Q: What does ωB97M-V/SMD//B3LYP-D4 give for aqueous HF/HCl etching of the B–O bond of BF2-OSi(OH)3 (borosilicate glass cluster model) (microsolvated by 3 additional H2O, c(preassociated etchant) = 1 mol/L, associative path) (remark: this method missed its lab check; rough, as its top isn't a saddle)?
A: The Gibbs energy barrier at 25 °C (largest rise from the reactants or any minimum reached first) is 67.3 kJ/mol and the log10 of the Eyring rate per bond in s⁻¹ (25 °C, 1 mol/L of preassociated etchant) is 1.0.

Task: estimate the r2SCAN-D4/SMD//B3LYP-D4 result for Ge-O bond breaking by OH⁻(aq) in GeO modeled as a Ge(OH)-OGeOH cluster (explicit solvation by 3 further H2O, 1 mol dm⁻³ etchant, by an associative mechanism) (remark: this method missed its lab check).
Answer: Gibbs energy barrier at 25 °C (largest rise from the reactants or any minimum reached first) 69.9 kJ/mol and log10 of the Eyring rate per bond in s⁻¹ (25 °C, 1 mol/L of etchant) 0.6

Task: estimate the ωB97M-V/C-PCM//B3LYP-D4 result for the aqueous cleavage of the Si-O bond of Si(OSiH3)F2-OSiH3 (a cluster model of SiO2) by HF2⁻ (1 further explicit water, etchant at 1 mol/L, an alternative to the lowest path found, associative path) (remark: this method missed its lab check; with so few waters the barrier may be far off).
Answer: Gibbs energy barrier at 25 °C (largest rise from the reactants or any minimum reached first) 39.3 kJ/mol

Q: What does r2SCAN-D4/SMD//B3LYP-D4 give for the aqueous cleavage of the Si-N bond of Si(NH2)3-NHSiH3 (a cluster model of silicon nitride) by HF with H3PO4 (3 further explicit waters, etchant at 1 mol/L, its parts already together, associative path) (remark: this method missed its lab check; probably overstates the barrier, as another protonated group would leave first; a deeper minimum may come first, from which it would be higher; ωB97M-V's Si-N barriers are far below those from measured etch rates)?
A: The Gibbs energy barrier at 25 °C (largest rise from the reactants or any minimum reached first) is 43.1 kJ/mol and the log10 of the Eyring rate per bond in s⁻¹ (25 °C, 1 mol/L of preassociated etchant) is 5.2.

Q: What does r2SCAN-D4/SMD//B3LYP-D4 give for the cleavage of the Al–N bond by HF in water for the AlCl2(H2O)-NH2 cluster model of AlN (microsolvated by 3 extra waters, 1 mol/L etchant, metal binds the entering ligand first) (remark: this method missed its lab check; the metal has fewer neighbors than in many solids, so may react far more easily than its film; the metal may hold too few waters; ωB97M-V's barriers on metals are below measured ones)?
A: The Gibbs energy barrier at 25 °C (largest rise from the reactants or any minimum reached first) is 57.6 kJ/mol and the log10 of the Eyring rate per bond in s⁻¹ (25 °C, 1 mol/L of etchant) is 2.7.

Q: What does r2SCAN-D4/SMD//B3LYP-D4 give for wet-chemical oxidation of the Ge-Ge bond in the germanium model cluster GeH(OH)2-GeH3 by aqueous H2O2 containing HF (1 mol dm⁻³ preassociated etchant, 3 further water molecules treated explicitly, oxidation in more than one elementary step) (remark: this method missed its lab check; ωB97M-V's barriers for Ge and SiGe are far above those from measured etch rates)?
A: The Gibbs energy barrier at 25 °C (largest rise from the reactants or any minimum reached first) is 91.7 kJ/mol and the log10 of the Eyring rate per bond in s⁻¹ (25 °C, 1 mol/L of preassociated etchant) is -3.3.

Task: estimate the ωB97M-V/C-PCM//B3LYP-D4 result for the oxidation of the Ge–H bond in GeH3-H by H2SO5 in aqueous solution (3 extra waters included explicitly, relative to the preassociated etchant at 1 M, single-step oxidation path) (remark: this method missed its lab check; B3LYP-D4 and ωB97M-V disagree, so the saddle may be misplaced; probably too high, as this functional overestimates saddles with a long O-O bond; ωB97M-V's barriers for Ge and SiGe are far above those from measured etch rates).
Answer: Gibbs energy barrier at 25 °C (largest rise from the reactants or any minimum reached first) 154.8 kJ/mol and log10 of the Eyring rate per bond in s⁻¹ (25 °C, 1 mol/L of preassociated etchant) -14.3

Q: What does ωB97M-V/C-PCM//B3LYP-D4 give for the aqueous oxidation of the Si-Ge bond of Si(GeH3)3-GeH3 (a cluster model of SiGe) by H2O2 with NH3 (3 further explicit waters, etchant at 1 mol/L, its parts already together, multistep oxidation) (remark: this method missed its lab check; ωB97M-V's barriers for Ge and SiGe are far above those from measured etch rates)?
A: The Gibbs energy barrier at 25 °C (largest rise from the reactants or any minimum reached first) is 99.7 kJ/mol and the log10 of the Eyring rate per bond in s⁻¹ (25 °C, 1 mol/L of preassociated etchant) is -4.7.

Q: What does r2SCAN-D4/SMD//B3LYP-D4 give for the reaction of F⁻ with the Si(SiH3)3–Br cluster model of halogen-etched Si that breaks the Si–Br bond in water (etchant at 1 mol/L, no additional explicit waters, direct adduct-free path) (remark: this method missed its lab check; rough, as its top isn't a saddle; with so few waters the barrier may be far off)?
A: The Gibbs energy barrier at 25 °C (largest rise from the reactants or any minimum reached first) is 17.4 kJ/mol and the log10 of the Eyring rate per bond in s⁻¹ (25 °C, 1 mol/L of etchant) is 9.7.

Q: What does ωB97M-V/SMD//B3LYP-D4 give for OH⁻(aq) cleaving the Ge-Ge bond of GeH-Ge at a corner of a ten-atom germanium cluster capped with H modelling a (111) surface (direct mechanism with no adduct intermediate, 3 additional explicit waters, etchant concentration 1 mol/L) (remark: this method missed its lab check; ωB97M-V's barriers for Ge and SiGe are far above those from measured etch rates)?
A: The Gibbs energy barrier at 25 °C (largest rise from the reactants or any minimum reached first) is 126.4 kJ/mol, the log10 of the Eyring rate per bond in s⁻¹ (25 °C, 1 mol/L of etchant) is -9.3 and the log10 of the second-order Eyring rate constant per bond in L mol⁻¹ s⁻¹ (25 °C, dilute limit) is -9.3.

Task: estimate the LC-ωPBE-D3(BJ)/SMD//B3LYP-D4 result for the reaction of Si(OH)3-OH with H3PO4 in water that breaks the Si-O bond (no further explicit waters, etchant at 1 mol/L, associative path) (remark: this method missed its lab check).
Answer: Gibbs energy barrier at 25 °C (largest rise from the reactants or any minimum reached first) 56.3 kJ/mol and log10 of the Eyring rate per bond in s⁻¹ (25 °C, 1 mol/L of etchant) 2.9

Task: estimate the ωB97M-V/SMD//B3LYP-D4 result for HO2⁻-mediated Ge–H bond oxidation of the SiGe model cluster Ge(SiH3)2(OH)–H in aqueous solution (concerted oxidation with 3 additional explicit waters, etchant concentration 1 mol L⁻¹) (remark: this method missed its lab check; probably too high, as this functional overestimates saddles with a long O-O bond; ωB97M-V's barriers for Ge and SiGe are far above those from measured etch rates).
Answer: Gibbs energy barrier at 25 °C (largest rise from the reactants or any minimum reached first) 112.9 kJ/mol, log10 of the Eyring rate per bond in s⁻¹ (25 °C, 1 mol/L of etchant) -7.0 and log10 of the second-order Eyring rate constant per bond in L mol⁻¹ s⁻¹ (25 °C, dilute limit) -7.0